Simulation summary

Task: estimate the DFT (r2SCAN) result for Bi substituting for Ca in CaZn2Sb2 (P-3m1) (1 in 6).
Answer: density of states N(E) averaged over approximately EF ± 0.4 eV 0.139 states/eV per atom

Q: What does DFT (PBEsol) give for a neutral H interstitial in GaScN2 (P-4m2) (32-atom cell)?
A: The computed maximum gap around the Fermi energy is 1.772 eV and the computed ε(lowest unoccupied) − ε(highest occupied) is 0.000 eV.

Q: What does optB88-vdW give for a nanosheet of orthorhombic WMoSe4 (Pmmn, orthorhombic) (2L)?
A: The E_vac − E_VBM is 5.19 eV.

Task: estimate the PBE+D3(BJ) result for a sheet of BiSbSTe2 (R3m) (2 layers) (remark: doubtful).
Answer: electron affinity (EA) 4.01 eV

Task: estimate the DFT (r2SCAN) result for Ga on the In site (Ga_{In}) (6-fold site) in trigonal Ni2In3 (P-3m1, trigonal) (1/18 substitution).
Answer: density of states N(E) averaged over approximately EF ± 0.4 eV 0.335 states/eV per atom

Q: What does DFT (r2SCAN) give for monoclinic HfTa2C3 (C2/m, monoclinic)?
A: The density of states N(E) averaged over approximately EF ± 0.4 eV is 0.257 states/eV per atom.

Task: estimate the DFT (r2SCAN) result for the (010) face of monoclinic Sc2In3AlN6 (C2/m, monoclinic) (film 9.6 angstroms in thickness).
Answer: computed band-gap energy 0.63 eV

Task: estimate the DFT (PBE) result for monoclinic Ga4AlAs5 (Cm, monoclinic).
Answer: E_form -0.37 eV atom⁻¹

Q: What does DFT (r2SCAN) give for B on the C site (B_{C}) (next to 4 Ti and 2 W) in orthorhombic Ti3WC2 (Ima2, orthorhombic) (1/8 substitution)?
A: The cell parameter a is 6.062 angstrom, the b-axis length is 8.469 angstrom, the lattice parameter c is 6.032 angstrom, the mean dopant–neighbour distance over the 6 closest atoms is 2.164 angstrom and the change in cell volume per atom is 1.007 %.

Task: estimate the MACE-MPA-0+D3(BJ) (machine-learned potential) result for LiSbSe2 (P4/nmm).
Answer: V/N 23.5 Å^3/atom

Task: estimate the DFT (PBEsol) result for a neutral vacancy on the Ti sublattice (V_{Ti}) in hexagonal ZrTi2 (P6/mmm, hexagonal) (36-atom host supercell, Zr-rich regime).
Answer: E_form 1.76 eV

Task: estimate the DFT (PBEsol) result for a neutral vacancy on the F sublattice (V_{F}) in LiF (supercell size: 54 atoms).
Answer: net spin magnetization integrated over the cell 1 Bohr magnetons and maximum local spin moment 0.035 Bohr magnetons